Computed values

SevenNet-l3i5 (machine-learned potential) run on Zr3Ag2PdAl3 (P-62m, no. 189) finished: elastic constant C44 = 37.02 GPa, Poisson's ratio (Hill average) = 0.390, longitudinal speed of sound in a polycrystal = 4.774 km/s, transverse speed of sound in a polycrystal = 2.029 km/s, elastic Debye temperature = 257.8 K
PET-OMat-S+D3(BJ) (machine-learned potential) run on HfSnSSe3 (P3m1, no. 156) finished: elastic constant C44 = 13.00 GPa, Poisson's ratio (Hill average) = 0.237
PET-MAD-S 1.6 (machine-learned potential) run on CuInSiSe4 (I-4, no. 82) finished: elastic constant C44 = 31.91 GPa, Poisson's ratio (Hill average) = 0.273, longitudinal speed of sound in a polycrystal = 3.662 km/s, transverse speed of sound in a polycrystal = 2.045 km/s, elastic Debye temperature = 231.1 K
PBEsol run on TiPdCuIn (F-43m, no. 216) finished: elastic constant C44 = 81.44 GPa, Drude plasma energy (mean over directions) = 3.169 eV, resistivity times mean free path, ρλ (mean over directions) = 17.84 10⁻¹⁶ Ω m², Poisson's ratio (Hill average) = 0.388
SevenNet-l3i5+D3(BJ) (machine-learned potential) run on YAlO2S (P4mm, no. 99) finished: elastic constant C44 = 48.93 GPa, Poisson's ratio (Hill average) = 0.265, longitudinal speed of sound in a polycrystal = 7.149 km/s, transverse speed of sound in a polycrystal = 4.041 km/s, elastic Debye temperature = 550.5 K
PET-OMat-S (machine-learned potential) run on RhCo4 (R-3m, no. 166) finished: elastic constant C44 = 87.07 GPa, Poisson's ratio (Hill average) = 0.255, longitudinal speed of sound in a polycrystal = 5.706 km/s, transverse speed of sound in a polycrystal = 3.274 km/s, elastic Debye temperature = 476.8 K
EAM (force field) run on Ti2TaMo2 (R-3m) finished: elastic constant C44 = 59.71 GPa, Poisson's ratio (Hill average) = 0.313, longitudinal speed of sound in a polycrystal = 5.315 km/s, transverse speed of sound in a polycrystal = 2.775 km/s, elastic Debye temperature = 360.1 K
HSE12s run on PtCu2Al (F-43m, no. 216) finished: elastic constant C44 = 88.42 GPa, Poisson's ratio (Hill average) = 0.411